Simulation summary

compound & symmetry & functional & remark & elastic constant C11 [GPa] & elastic constant C12 [GPa] & elastic constant C13 [GPa] & elastic constant C33 [GPa] & elastic constant C44 [GPa] \\
\hline
Ba3OTe2 & P-3m1 & SevenNet-0 (machine-learned potential) & doubtful: the cell is unstable against strain in DFT & 6.20 & 70.39 & 25.51 & 59.18 & 8.72 \\